Relaxed structures from a DFT study of these cases:
- Cu on In's site with added H near the interface of amorphous HfO2 on amorphous In2O3
- Cu on In's site near the interface of amorphous HfO2 on amorphous In2O3

They can include metastable forms and reference structures, such as a clean host or a free molecule. Learned potentials proposed many of the starting structures, and made any amorphous part.

A periodic cell (CuHf40In51O158, charge +4), relaxed in r2SCAN:
250
Lattice="11 0 0 0 11 0 0 0 26.2338" pbc="T T T"
O 10.88 9.501 0.032
Hf 7.712 8.169 0.224
Hf 5.563 5.484 0.304
O 9.515 7.179 0.295
O 5.838 9.49 0.279
O 10.968 4.57 0.437
In 1.813 5.658 0.53
In 9.813 0.236 0.624
O 1.077 0.823 0.582
O 3.875 6.454 0.557
O 7.729 0.894 0.744
O 2.713 3.671 1.002
O 2.745 9.62 1.182
In 5.745 0.352 1.403
In 0.76 2.877 1.365
In 4.35 8.299 1.405
O 3.791 1.263 1.605
O 6.505 7.239 1.691
O 8.649 9.373 1.702
O 9.913 1.983 1.889
In 10.682 8.359 1.907
In 7.936 2.853 2.019
O 5.581 4.612 2.086
O 1.438 7.189 2.093
In 2.14 0.16 2.474
O 6.112 2.026 2.661
In 4.203 3.067 2.696
O 1.006 4.823 2.913
O 8.231 4.668 3.127
O 0.207 10.205 3.093
O 1.379 1.987 3.282
O 5.63 10.175 3.281
In 6.472 5.943 3.434
O 4.256 7.505 3.405
In 7.472 9.138 3.362
In 10.128 5.385 3.602
In 2.4 6.448 3.798
O 9.97 7.496 3.752
In 10.316 1.42 3.904
O 8.278 1.935 4.088
O 3.506 4.496 4.176
O 2.693 10.562 4.526
In 6.363 0.937 4.569
O 7.106 7.552 4.577
O 4.366 1.968 4.662
In 1.58 3.622 4.652
O 10.436 3.449 4.771
In 4.244 9.052 4.858
In 0.793 9.587 5.043
O 7.857 10.364 5.027
O 2.246 8.053 5.294
In 8.267 3.608 5.399
O 6.386 4.969 5.377
O 1.292 5.604 5.563
O 10.729 0.485 5.707
O 9.191 5.524 5.669
In 8.926 7.558 5.685
In 4.788 3.672 5.825
In 3.217 0.868 6.143
O 6.731 2.369 6.226
O 5.118 10.688 6.269
O 1.879 2.591 6.441
O 10.351 8.904 6.496
O 4.612 7.904 6.674
In 8.998 10.592 6.691
In 10.747 4.965 6.951
In 6.03 6.32 7.013
In 2.629 6.72 6.991
O 4.19 5.182 7.242
O 7.488 7.919 7.247
In 0.345 1.642 7.501
O 4.233 2.305 7.502
O 9.684 3.142 7.473
O 1.923 10.904 7.624
In 6.043 1.336 7.876
In 5.696 9.336 7.901
O 1.524 5.016 8.132
O 10.024 6.457 8.291
O 7.461 10.747 8.268
O 10.2 0.123 8.376
In 2.937 3.604 8.493
In 0.425 9.29 8.53
O 7.279 5.222 8.557
O 1.711 7.693 8.579
In 8.24 7.216 9.11
O 5.937 7.722 9.234
O 4.783 10.974 9.158
O 1.472 2.19 9.348
In 8.73 3.602 9.329
In 2.658 0.382 9.604
O 6.614 2.428 9.579
In 0.666 6.097 9.669
O 9.594 8.87 9.685
In 5.982 4.476 10.016
In 8.848 10.946 9.988
O 4.014 4.141 10.162
O 10.378 4.505 10.175
O 1.35 9.996 10.414
O 9.404 1.904 10.604
In 5.433 1.073 10.893
In 0.37 2.904 11.088
Cu 5.531 7.685 11.07
O 3.635 7.346 11.21
O 7.763 7.481 11.201
O 7.722 4.246 11.28
O 3.485 1.244 11.371
O 0.558 7.155 11.437
O 5.384 9.482 11.401
O 1.662 4.675 11.557
O 5.695 5.951 11.563
In 9.75 8.266 11.768
In 2.054 8.628 11.784
In 3.623 5.319 11.952
O 9.036 10.244 11.992
O 7.009 0.878 12.08
In 8.305 2.574 12.414
In 7.68 5.885 12.616
O 0.906 1.578 12.744
O 5.723 9.082 12.698
O 10.19 3.673 12.909
In 0.21 5.495 12.915
O 4.49 3.66 13.046
In 2.944 2.294 13.138
O 9.494 6.789 13.287
O 0.224 9.025 13.269
In 10.529 10.958 13.327
In 7.382 10.276 13.397
O 3.11 9.154 13.468
O 9.255 1.485 14.004
O 7.102 3.122 14.103
O 3.835 6.095 14.06
O 1.603 3.863 14.2
O 6.776 5.692 14.424
O 3.708 1.003 14.59
Hf 0.07 2.638 14.619
Hf 4.243 8.037 14.73
O 8.832 9.34 14.687
Hf 5.436 4.144 14.783
O 0.738 6.369 14.762
In 2.257 10.477 14.829
O 6.142 8.19 15.048
O 6.93 0.3 15.166
O 0.521 0.562 15.164
Hf 10.469 8.002 15.154
Hf 2.413 5.425 15.51
Hf 7.963 2.164 15.679
O 9.609 3.605 15.652
O 1.222 8.86 15.719
O 3.59 3.793 15.884
O 9.137 6.492 16.142
O 3.862 9.714 16.115
Hf 4.936 0.633 16.245
Hf 7.095 6.816 16.226
O 5.906 2.577 16.281
O 3.322 7.143 16.322
O 9.225 0.81 16.633
O 0.893 2.516 16.601
O 5.695 5.34 16.597
Hf 8.169 10.064 16.566
O 9.937 9.03 16.957
Hf 9.342 4.771 17.293
O 1.803 5.048 17.383
O 7.25 8.436 17.416
Hf 2.317 8.556 17.411
Hf 0.144 0.86 17.459
O 8.021 3.236 17.513
O 6.334 10.894 17.516
O 3.597 1.127 17.611
Hf 2.587 3.119 17.675
Hf 6.237 4.037 17.998
O 1.371 10.34 18.005
O 0.782 7.441 18.109
O 7.616 5.673 18.184
O 4.414 3.433 18.548
O 10.61 4.492 18.758
O 8.552 10.188 18.809
O 1.497 1.692 18.959
Hf 10.204 8.634 18.985
O 10.066 1.576 19.05
Hf 6.551 9.688 19.1
O 3.212 9.052 19.206
Hf 2.926 0.157 19.435
Hf 1.255 5.816 19.361
O 5.831 7.884 19.476
O 2.138 3.895 19.645
O 3.189 6.26 19.609
O 9.016 7.31 19.807
O 4.97 10.756 19.899
Hf 0.217 2.963 20.146
O 6.143 4.502 20.06
Hf 7.146 6.432 20.202
Hf 8.942 0.573 20.436
O 10.553 10.014 20.384
Hf 4.108 3.697 20.527
O 7.22 1.809 20.597
O 0.457 7.529 20.584
Hf 4.043 7.668 20.568
O 3.671 1.723 20.786
O 7.204 10.252 21.031
O 0.298 4.962 21.166
O 1.979 10.747 21.244
O 9.582 2.499 21.344
O 8.456 5.166 21.255
Hf 5.639 0.799 21.531
O 5.489 6.622 21.545
Hf 7.481 3.506 21.82
Hf 9.893 6.573 21.849
Hf 0.882 9.134 21.822
O 1.095 2.496 21.989
O 3.204 4.731 21.992
O 7.824 7.594 21.989
O 5.39 2.883 22.129
O 2.778 8.066 22.084
O 9.283 0.16 22.396
O 10.017 8.552 22.672
O 4.271 10.952 22.739
Hf 2.488 1.094 22.836
Hf 8.039 9.574 22.89
Hf 1.325 4.471 23.011
O 6.498 4.783 23.219
O 0.654 6.495 23.184
Hf 10.24 1.798 23.286
Hf 6.52 6.8 23.393
O 6.787 0.328 23.516
O 8.224 2.793 23.513
Hf 4.468 4.402 23.607
O 6.164 8.835 23.636
O 0.817 0.587 23.793
O 3.02 2.832 23.825
O 9.212 6.292 23.901
O 1.171 9.037 23.882
O 10.771 3.672 24.007
O 4.59 6.427 24.016
Hf 2.648 7.315 24.048
O 2.492 5.236 24.519
Hf 5.039 10.317 24.532
Hf 10.465 7.884 24.71
O 8.582 9.034 24.816
O 3.141 0.43 24.884
O 9.374 1.147 25.031
O 3.541 8.913 24.968
Hf 7.44 1.78 25.091
In 9.399 4.734 25.313
O 6.899 6.577 25.45
O 4.985 3.882 25.508
O 5.496 1.132 25.589
O 1.266 7.342 25.628
Hf 1.799 10.096 25.596
In 3.57 2.244 25.878
O 7.835 3.61 26.191

A periodic cell (CuHf40In51O158, charge +3, net moment 1 μB), relaxed in r2SCAN:
250
Lattice="11 0 0 0 11 0 0 0 26.2338" pbc="T T T"
O 10.887 9.51 0.018
Hf 5.41 5.513 0.172
Hf 7.716 8.227 0.215
O 5.843 9.516 0.239
O 9.508 7.206 0.276
O 10.94 4.579 0.407
In 9.814 0.247 0.606
O 1.078 0.84 0.566
O 3.795 6.538 0.596
O 7.717 0.907 0.725
In 1.717 5.73 0.673
O 2.698 3.71 0.978
O 2.792 9.673 1.155
In 5.729 0.387 1.381
In 0.748 2.905 1.379
In 4.375 8.356 1.47
O 3.774 1.299 1.582
O 8.657 9.42 1.686
O 6.544 7.449 1.821
O 9.906 1.987 1.879
In 10.643 8.388 1.925
In 7.932 2.841 1.988
O 5.555 4.686 1.975
O 1.377 7.268 2.175
In 2.132 0.16 2.471
In 4.203 3.108 2.65
O 6.097 2.071 2.654
O 0.971 4.753 2.888
O 8.215 4.64 3.147
O 0.185 10.204 3.119
O 5.606 10.179 3.204
O 1.337 1.951 3.289
In 7.391 9.043 3.304
In 6.452 5.933 3.378
O 4.226 7.501 3.443
In 10.128 5.373 3.623
O 9.78 7.463 3.694
In 2.363 6.444 3.793
In 10.294 1.387 3.898
O 8.26 1.87 4.069
O 3.49 4.498 4.141
O 2.66 10.528 4.509
In 6.338 0.876 4.562
O 4.31 1.946 4.613
In 1.572 3.588 4.625
O 6.937 7.515 4.657
O 10.389 3.457 4.812
In 4.221 9.018 4.908
O 7.862 10.25 4.98
In 0.784 9.582 5.074
In 8.209 3.59 5.326
O 6.358 4.907 5.298
O 2.245 8.034 5.339
O 1.254 5.582 5.539
In 8.827 7.595 5.625
O 10.706 0.459 5.715
In 4.771 3.614 5.79
O 9.14 5.547 5.762
In 3.205 0.842 6.105
O 5.086 10.61 6.143
O 6.674 2.326 6.189
O 1.848 2.57 6.437
O 10.308 8.85 6.5
In 8.971 10.598 6.665
O 4.605 7.89 6.827
In 10.768 4.854 6.907
In 6.024 6.315 6.852
In 2.604 6.679 6.99
O 4.152 5.142 7.159
O 7.462 7.968 7.295
In 0.343 1.569 7.53
O 4.202 2.246 7.487
O 9.763 3.078 7.513
O 1.875 10.888 7.577
In 5.776 9.364 7.868
In 6.021 1.404 7.995
O 1.527 4.976 8.136
O 7.446 10.849 8.151
O 10.125 0.08 8.416
In 2.957 3.579 8.471
O 10.031 6.119 8.513
O 1.58 7.645 8.51
In 0.359 9.292 8.543
O 6.981 5.579 8.613
O 4.72 10.893 9.024
In 8.301 7.205 9.067
O 6.863 2.711 9.28
In 8.774 3.456 9.33
O 1.499 2.173 9.399
In 2.663 0.35 9.534
O 9.565 8.791 9.702
In 0.883 6.052 9.778
O 6.484 8.978 9.903
In 8.646 10.849 10.033
In 5.988 4.452 10.075
O 4.005 4.073 10.179
O 10.297 4.582 10.169
O 1.308 9.984 10.343
O 4.274 7.917 10.371
O 9.439 1.813 10.64
Cu 6.002 7.528 10.905
O 3.209 7.231 11.029
In 0.354 2.875 11.129
In 5.266 10.426 11.079
O 7.816 7.152 11.178
O 7.714 4.133 11.303
O 3.584 0.609 11.401
O 1.627 4.726 11.475
O 0.457 7.135 11.476
O 6.938 0.585 11.68
O 5.643 5.925 11.676
In 9.654 8.175 11.802
In 1.826 8.718 11.854
In 3.621 5.249 11.978
O 8.989 10.13 12.04
In 8.079 2.324 12.279
In 7.731 5.648 12.724
O 1.069 1.66 12.764
O 10.192 3.693 12.81
O 5.57 9.134 12.762
In 3.178 1.985 12.86
In 0.219 5.509 12.988
O 4.403 3.595 13.071
O 0.18 8.998 13.304
O 9.449 6.752 13.371
O 3.021 9.133 13.436
In 7.246 10.103 13.396
In 10.317 10.837 13.544
O 9.244 1.546 13.913
O 7.03 3.046 13.998
O 3.891 6.127 14.003
O 1.486 4.095 14.235
Hf 0.141 2.68 14.522
O 6.801 5.609 14.525
Hf 4.401 8.116 14.542
O 3.744 0.985 14.568
O 8.88 9.412 14.687
Hf 5.393 4.105 14.795
O 0.779 6.495 14.79
In 2.261 10.489 14.813
O 6.947 0.303 15.116
O 0.523 0.588 15.137
O 6.27 8.201 15.132
Hf 10.471 7.998 15.204
Hf 2.45 5.514 15.493
Hf 7.987 2.172 15.599
O 9.616 3.61 15.573
O 1.195 8.937 15.752
O 3.572 3.821 15.861
O 3.93 9.733 16.016
Hf 4.951 0.62 16.215
O 5.921 2.584 16.244
O 9.147 6.492 16.183
O 3.385 7.241 16.206
Hf 7.091 6.784 16.302
O 9.225 0.802 16.575
O 0.905 2.535 16.554
Hf 8.144 10.066 16.568
O 5.663 5.319 16.65
O 9.924 9.044 16.978
Hf 9.365 4.739 17.251
Hf 0.16 0.873 17.416
O 1.847 5.098 17.37
Hf 2.362 8.563 17.361
O 8.037 3.219 17.454
O 7.296 8.412 17.491
O 6.337 10.863 17.488
O 3.606 1.129 17.568
Hf 2.591 3.145 17.628
Hf 6.258 4.01 18.002
O 1.417 10.371 17.97
O 0.814 7.473 18.101
O 7.64 5.633 18.205
O 4.424 3.405 18.524
O 10.636 4.492 18.717
O 8.544 10.216 18.801
O 1.503 1.707 18.92
O 10.072 1.579 19.011
Hf 10.21 8.632 18.985
Hf 6.553 9.676 19.099
O 3.232 9.042 19.183
Hf 1.271 5.83 19.341
Hf 2.929 0.156 19.397
O 5.828 7.875 19.507
O 2.144 3.903 19.61
O 3.206 6.256 19.619
O 9.024 7.304 19.814
O 4.973 10.77 19.866
Hf 0.227 2.967 20.114
O 6.129 4.506 20.061
Hf 7.142 6.429 20.215
Hf 8.942 0.582 20.405
O 10.555 10.019 20.372
Hf 4.099 3.686 20.495
O 7.213 1.809 20.559
O 0.467 7.538 20.582
Hf 4.043 7.664 20.59
O 3.658 1.717 20.772
O 7.194 10.248 21.019
O 0.304 4.971 21.133
O 1.99 10.726 21.209
O 9.581 2.502 21.307
O 8.454 5.162 21.255
Hf 5.633 0.792 21.513
O 5.483 6.625 21.602
Hf 7.477 3.496 21.799
Hf 9.886 6.579 21.838
Hf 0.884 9.138 21.828
O 1.093 2.497 21.955
O 3.201 4.725 21.956
O 7.822 7.597 21.971
O 5.386 2.874 22.106
O 2.767 8.027 22.108
O 9.266 0.164 22.364
O 10.013 8.558 22.664
O 4.268 10.931 22.708
Hf 2.487 1.084 22.8
Hf 8.032 9.577 22.873
Hf 1.31 4.472 22.99
O 6.508 4.762 23.218
O 0.57 6.465 23.211
Hf 10.232 1.789 23.255
Hf 6.595 6.768 23.433
O 6.775 0.312 23.488
O 8.214 2.762 23.475
Hf 4.455 4.391 23.56
O 6.178 8.805 23.645
O 0.802 0.561 23.721
O 3.002 2.824 23.793
O 9.095 6.312 23.888
O 1.174 9.012 23.887
O 10.748 3.67 23.969
Hf 2.653 7.3 24.089
O 4.66 6.374 24.155
O 2.509 5.236 24.449
Hf 5.04 10.305 24.517
Hf 10.46 7.888 24.712
O 3.124 0.425 24.843
O 8.588 9.064 24.804
O 9.37 1.132 25.001
O 3.55 8.91 24.951
Hf 7.433 1.774 25.07
In 9.386 4.737 25.284
O 4.952 3.844 25.462
O 6.885 6.59 25.537
O 5.481 1.132 25.557
O 1.26 7.332 25.629
Hf 1.809 10.088 25.604
In 3.518 2.238 25.856
O 7.857 3.574 26.15

A periodic cell (CuHf40In51O158, charge +3, net moment 1 μB), relaxed in r2SCAN:
250
Lattice="11 0 0 0 11 0 0 0 26.2338" pbc="T T T"
O 10.871 9.493 0.005
Hf 5.324 5.482 0.113
O 10.9 4.513 0.317
O 9.496 7.221 0.317
Hf 7.725 8.224 0.253
O 5.804 9.509 0.261
O 1.064 0.832 0.547
In 9.771 0.223 0.608
O 3.728 6.525 0.6
O 7.676 0.897 0.705
In 1.638 5.677 0.709
O 2.666 3.681 0.969
O 2.715 9.647 1.17
In 5.712 0.385 1.391
In 0.687 2.868 1.367
In 4.335 8.36 1.407
O 3.754 1.28 1.579
O 8.663 9.495 1.682
O 9.871 1.934 1.896
In 7.922 2.853 1.938
O 5.535 4.753 1.948
O 6.619 7.576 1.925
In 10.633 8.441 1.933
O 1.259 7.184 2.229
In 2.109 0.175 2.468
O 6.07 2.115 2.596
In 4.19 3.142 2.598
O 0.84 4.646 2.784
O 8.22 4.685 3.079
O 0.201 10.207 3.154
O 1.272 1.924 3.309
In 6.478 6.01 3.333
O 5.636 10.245 3.296
O 4.237 7.601 3.408
In 7.45 9.086 3.376
In 10.128 5.47 3.562
O 9.645 7.545 3.644
In 2.418 6.525 3.79
In 10.229 1.377 3.959
O 8.215 1.951 4.006
O 3.414 4.565 4.05
O 2.691 10.618 4.547
In 6.351 0.966 4.557
O 4.304 2.051 4.575
In 1.518 3.621 4.552
O 6.925 7.541 4.774
O 10.347 3.445 4.893
In 4.278 9.154 4.881
O 7.943 10.385 4.957
In 0.825 9.664 5.11
In 8.145 3.704 5.187
O 6.304 4.991 5.207
O 2.295 8.104 5.308
O 1.152 5.66 5.396
O 9.136 5.582 5.63
In 4.702 3.76 5.714
In 8.921 7.618 5.655
O 10.637 0.459 5.796
In 3.204 0.994 6.108
O 6.679 2.493 6.143
O 5.124 10.845 6.23
O 1.79 2.654 6.399
O 10.478 8.83 6.523
In 5.982 6.524 6.678
In 10.715 4.803 6.787
O 4.668 8.134 6.776
In 8.923 10.424 6.787
In 2.53 6.764 6.93
O 4.087 5.34 7
O 7.764 8.421 7.252
O 4.187 2.479 7.432
In 0.304 1.604 7.535
O 1.92 10.998 7.624
O 9.808 3.107 7.704
In 6.035 1.614 7.891
In 5.718 9.591 7.954
O 1.41 5.152 8.065
O 7.463 0.075 8.251
In 2.905 3.791 8.431
O 6.863 5.814 8.448
O 9.672 5.877 8.432
O 10.148 0.015 8.53
O 1.778 7.791 8.543
In 0.567 9.441 8.563
O 4.795 0.235 9.149
In 8.214 7.416 9.053
O 1.516 2.294 9.297
In 9.212 4.025 9.486
In 0.501 6.402 9.536
In 2.741 0.549 9.595
O 6.54 2.587 9.648
O 6.407 8.673 9.637
O 10.12 8.239 9.679
In 8.655 0.343 10.037
O 4.079 4.391 10.009
In 6.099 4.621 9.963
O 1.58 10.037 10.427
O 9.607 2.129 10.611
O 10.799 4.765 10.647
O 4.077 7.305 10.879
Cu 5.937 7.474 10.926
In 5.417 1.305 10.992
In 0.599 2.862 11.146
O 7.933 4.378 11.155
O 7.807 7.405 11.204
O 3.451 1.469 11.364
O 1.058 7.092 11.5
In 2.581 8.582 11.482
O 7.274 0.914 11.75
O 5.856 5.883 11.791
In 10.085 8.238 11.757
O 4.978 10.124 11.798
O 9.214 10.189 11.771
In 3.783 5.348 11.91
O 2.04 4.223 12.006
In 8.438 2.688 12.395
O 5.758 9.377 12.556
In 7.848 5.889 12.69
O 0.944 1.535 12.791
In 0.393 5.423 12.824
O 4.671 3.593 12.993
O 10.254 3.656 13.031
In 2.943 2.449 13.201
O 9.68 6.775 13.203
In 10.608 10.951 13.233
In 7.566 10.387 13.257
O 3.156 8.934 13.436
O 0.252 9.033 13.369
O 9.218 1.355 13.927
O 7.134 3.013 14.03
O 3.913 5.978 14.091
O 1.571 3.76 14.442
O 3.668 0.933 14.52
O 6.974 5.544 14.493
O 8.795 9.245 14.628
Hf 0.058 2.545 14.672
O 0.812 6.324 14.732
In 2.253 10.351 14.692
Hf 5.49 4.098 14.751
Hf 4.263 7.928 14.786
O 6.163 8.03 15.008
O 6.91 0.229 15.072
Hf 10.526 7.946 15.117
O 0.541 0.471 15.175
Hf 2.435 5.353 15.534
Hf 7.939 2.078 15.655
O 9.561 3.489 15.665
O 1.264 8.795 15.738
O 3.638 3.712 15.877
O 3.866 9.647 16.071
Hf 4.899 0.559 16.169
O 5.912 2.511 16.218
O 9.191 6.414 16.154
Hf 7.137 6.726 16.235
O 3.349 7.061 16.38
Hf 8.144 9.975 16.481
O 9.2 0.72 16.587
O 5.696 5.295 16.59
O 0.83 2.422 16.671
O 9.943 8.995 16.924
Hf 9.334 4.679 17.286
Hf 0.121 0.723 17.436
O 1.816 4.957 17.388
O 7.247 8.369 17.404
Hf 2.327 8.483 17.427
O 6.321 10.812 17.432
O 7.985 3.152 17.516
O 3.568 1.033 17.556
Hf 2.582 3.01 17.643
Hf 6.221 3.978 17.979
O 0.786 7.366 18.114
O 1.35 10.225 18.06
O 7.623 5.6 18.185
O 4.419 3.309 18.527
O 10.605 4.418 18.747
O 8.534 10.121 18.782
O 10.055 1.485 19.016
O 1.496 1.583 18.96
Hf 10.197 8.571 18.961
Hf 6.537 9.626 19.046
O 3.235 8.964 19.23
Hf 2.917 0.073 19.422
Hf 1.259 5.732 19.351
O 5.825 7.824 19.509
O 2.134 3.798 19.612
O 3.196 6.175 19.624
O 9.009 7.248 19.798
O 4.976 10.733 19.832
O 6.111 4.462 20.042
Hf 0.213 2.871 20.106
Hf 7.13 6.379 20.213
Hf 8.919 0.498 20.399
O 10.524 9.934 20.38
Hf 4.091 3.611 20.49
O 7.201 1.745 20.563
O 0.451 7.462 20.594
Hf 4.038 7.574 20.613
O 3.644 1.64 20.788
O 7.175 10.181 20.998
O 0.306 4.899 21.136
O 1.974 10.643 21.227
O 9.566 2.427 21.3
O 8.445 5.103 21.252
Hf 5.624 0.725 21.497
O 5.487 6.561 21.625
Hf 7.47 3.435 21.786
Hf 9.871 6.521 21.836
Hf 0.864 9.058 21.832
O 3.192 4.662 21.937
O 1.075 2.41 21.951
O 7.814 7.538 21.971
O 5.379 2.823 22.096
O 2.753 7.935 22.131
O 9.248 0.095 22.361
O 9.996 8.494 22.675
O 4.257 10.858 22.696
Hf 2.478 1.019 22.794
Hf 8.01 9.514 22.865
Hf 1.3 4.407 22.978
Hf 10.222 1.71 23.243
O 6.506 4.705 23.233
O 0.507 6.386 23.235
O 6.758 0.256 23.474
O 8.211 2.718 23.466
Hf 4.445 4.336 23.538
Hf 6.619 6.709 23.464
O 6.162 8.745 23.65
O 0.795 0.487 23.738
O 2.978 2.773 23.776
O 10.733 3.594 23.929
O 9.018 6.268 23.903
O 1.161 8.937 23.897
Hf 2.637 7.249 24.124
O 4.668 6.307 24.192
O 2.507 5.188 24.418
Hf 5.024 10.26 24.511
Hf 10.434 7.834 24.728
O 3.118 0.379 24.827
O 8.567 9.024 24.802
O 9.345 1.083 24.993
Hf 7.399 1.721 25.049
O 3.533 8.864 24.987
In 9.348 4.63 25.201
O 4.915 3.779 25.445
O 5.453 1.086 25.538
O 6.836 6.593 25.606
O 1.225 7.263 25.645
Hf 1.774 10.073 25.586
In 3.474 2.194 25.846
O 7.817 3.53 26.11

A periodic cell (CuHf40In51O158, charge +2), relaxed in r2SCAN:
250
Lattice="11 0 0 0 11 0 0 0 26.2338" pbc="T T T"
O 10.907 9.5 0.033
Hf 5.406 5.51 0.171
O 5.86 9.503 0.25
O 9.529 7.198 0.294
Hf 7.738 8.217 0.251
O 10.977 4.57 0.392
In 9.838 0.235 0.607
O 1.115 0.835 0.551
O 3.803 6.544 0.622
O 7.749 0.882 0.728
In 1.731 5.739 0.73
O 2.741 3.705 0.971
O 2.829 9.679 1.152
In 0.79 2.894 1.348
In 5.768 0.366 1.391
In 4.401 8.353 1.511
O 3.82 1.294 1.59
O 8.675 9.404 1.728
O 9.944 1.979 1.858
O 6.559 7.466 1.856
In 7.975 2.85 1.971
O 5.586 4.69 1.97
In 10.667 8.404 1.957
O 1.419 7.315 2.194
In 2.178 0.17 2.466
O 6.14 2.07 2.629
In 4.246 3.114 2.644
O 1.026 4.784 2.846
O 8.33 4.727 2.87
O 0.227 10.244 3.109
O 5.651 10.184 3.244
O 1.395 1.972 3.258
In 6.615 5.881 3.346
In 7.433 9.017 3.378
O 4.228 7.568 3.485
In 10.163 5.37 3.564
O 9.873 7.489 3.745
In 2.392 6.5 3.827
In 10.338 1.416 3.873
O 8.302 1.964 4.064
O 3.54 4.502 4.13
In 6.391 0.917 4.532
O 2.709 10.572 4.522
O 4.383 1.948 4.626
In 1.624 3.618 4.59
O 7.064 7.436 4.678
O 10.481 3.436 4.791
In 4.246 9.061 4.967
O 7.869 10.336 4.975
In 0.826 9.631 5.063
O 6.455 4.824 5.248
O 2.268 8.086 5.392
In 8.326 3.509 5.51
O 1.318 5.607 5.508
O 9.183 5.473 5.587
O 10.724 0.509 5.695
In 8.992 7.515 5.733
In 4.801 3.644 5.784
In 3.24 0.878 6.133
O 6.746 2.278 6.225
O 5.117 10.647 6.269
O 1.883 2.612 6.42
O 10.373 8.937 6.473
In 6.125 6.317 6.747
In 8.992 10.6 6.658
O 4.662 7.897 6.816
In 10.781 4.902 6.855
In 2.659 6.707 7.024
O 4.243 5.199 7.124
O 7.499 7.932 7.222
O 9.63 3.135 7.448
In 0.345 1.65 7.475
O 4.234 2.313 7.482
O 1.93 10.909 7.591
In 6.034 1.337 7.909
In 5.801 9.322 7.97
O 1.53 5.049 8.097
O 10.015 6.458 8.074
O 7.495 10.783 8.233
O 10.202 0.148 8.347
O 7.239 5.229 8.436
In 2.912 3.599 8.463
In 0.46 9.339 8.495
O 1.704 7.705 8.581
In 8.269 7.213 9.047
O 4.77 10.967 9.145
O 1.462 2.179 9.31
In 8.723 3.6 9.361
In 2.663 0.396 9.591
O 6.574 2.409 9.6
In 0.516 6.171 9.554
O 6.452 8.273 9.666
O 9.685 8.875 9.65
In 5.98 4.497 9.942
In 8.87 10.88 9.977
O 3.99 4.274 10.062
O 10.476 4.424 10.075
O 1.376 9.997 10.395
O 9.391 1.857 10.615
In 5.405 0.94 10.946
Cu 5.214 7.822 10.924
O 8.602 6.757 10.987
In 0.359 2.837 11.098
O 3.459 1.331 11.324
O 7.656 4.155 11.267
O 5.749 6.101 11.355
O 3.505 7.302 11.353
O 0.639 6.999 11.452
O 5.003 9.56 11.572
O 1.792 4.327 11.825
In 9.843 8.194 11.756
In 2.007 8.639 11.814
In 3.678 5.309 11.923
O 8.954 10.127 11.985
O 6.978 0.848 12.14
In 8.263 2.535 12.414
In 7.694 5.867 12.559
O 0.847 1.531 12.8
O 5.574 9.108 12.827
O 10.159 3.667 12.909
In 0.228 5.45 12.945
O 4.532 3.666 13.022
In 2.865 2.417 13.069
O 0.256 9.034 13.22
In 7.293 10.192 13.405
In 10.399 10.893 13.409
O 9.528 6.852 13.457
O 3.036 9.121 13.526
O 9.212 1.489 14.021
O 7.109 3.159 14.122
O 3.935 6.068 14.092
O 1.544 3.871 14.355
O 6.78 5.744 14.373
O 3.647 1.076 14.563
Hf 0.04 2.614 14.636
Hf 4.318 8.069 14.652
O 8.889 9.426 14.677
Hf 5.435 4.178 14.755
O 0.811 6.402 14.753
In 2.23 10.515 14.8
Hf 10.462 7.956 15.14
O 6.231 8.274 15.081
O 6.904 0.306 15.161
O 0.466 0.54 15.211
Hf 2.459 5.453 15.518
Hf 7.934 2.157 15.686
O 9.584 3.59 15.677
O 1.191 8.888 15.725
O 3.615 3.804 15.892
O 3.874 9.745 16.065
Hf 4.912 0.638 16.194
O 9.155 6.475 16.19
Hf 7.118 6.82 16.214
O 5.898 2.584 16.282
O 3.366 7.192 16.285
O 0.865 2.498 16.636
O 5.725 5.356 16.577
Hf 8.141 10.054 16.558
O 9.188 0.793 16.651
O 9.907 9.009 16.968
Hf 9.33 4.748 17.317
O 1.841 5.058 17.39
Hf 2.324 8.562 17.366
Hf 0.129 0.827 17.453
O 8.004 3.216 17.545
O 7.259 8.405 17.454
O 6.297 10.858 17.497
O 3.591 1.118 17.596
Hf 2.584 3.102 17.647
Hf 6.226 4.037 17.984
O 1.38 10.328 18.012
O 0.804 7.438 18.116
O 7.611 5.658 18.205
O 4.413 3.414 18.536
O 10.626 4.483 18.757
O 8.534 10.181 18.809
O 10.06 1.563 19.043
O 1.496 1.663 18.966
Hf 10.206 8.61 18.975
Hf 6.54 9.666 19.086
O 3.218 9.014 19.198
Hf 2.924 0.129 19.416
Hf 1.278 5.804 19.356
O 5.829 7.86 19.512
O 2.139 3.87 19.625
O 3.215 6.22 19.644
O 9.027 7.282 19.813
O 4.965 10.739 19.89
Hf 0.227 2.942 20.13
O 6.129 4.497 20.063
Hf 7.14 6.418 20.221
Hf 8.937 0.552 20.417
O 10.551 9.99 20.376
Hf 4.103 3.667 20.507
O 7.216 1.784 20.575
O 0.469 7.511 20.599
Hf 4.046 7.645 20.598
O 3.663 1.695 20.786
O 7.193 10.225 21.025
O 0.316 4.951 21.156
O 1.992 10.703 21.231
O 9.583 2.484 21.323
O 8.461 5.144 21.255
Hf 5.64 0.768 21.522
O 5.49 6.618 21.621
Hf 7.485 3.476 21.798
Hf 9.891 6.558 21.847
Hf 0.884 9.113 21.836
O 1.095 2.474 21.974
O 3.206 4.704 21.964
O 7.834 7.578 21.98
O 5.393 2.86 22.113
O 2.768 8 22.12
O 9.278 0.139 22.373
O 10.019 8.537 22.679
O 4.277 10.908 22.72
Hf 2.499 1.065 22.814
Hf 8.038 9.556 22.882
Hf 1.317 4.454 23.005
O 6.523 4.747 23.22
O 0.564 6.442 23.236
Hf 10.244 1.77 23.259
O 6.785 0.287 23.491
O 8.218 2.729 23.468
Hf 6.619 6.749 23.453
Hf 4.468 4.378 23.564
O 0.818 0.542 23.74
O 6.189 8.783 23.654
O 3.017 2.807 23.802
O 9.087 6.297 23.901
O 1.181 8.991 23.897
O 10.75 3.65 23.978
Hf 2.662 7.283 24.104
O 4.682 6.356 24.183
O 2.531 5.222 24.444
Hf 5.056 10.285 24.528
Hf 10.471 7.87 24.728
O 8.595 9.047 24.82
O 3.148 0.411 24.85
O 3.562 8.896 24.95
O 9.389 1.108 25.001
Hf 7.452 1.751 25.071
In 9.402 4.727 25.297
O 4.976 3.83 25.461
O 5.505 1.112 25.565
O 6.898 6.583 25.565
O 1.274 7.312 25.644
Hf 1.828 10.078 25.607
In 3.552 2.222 25.861
O 7.88 3.542 26.122
